{"compound": "NiPt2Fe", "space_group": "No. 10", "method": "GGA-PBEsol", "average of the 12 shortest interatomic distances from the Pt site [Å]": 2.659}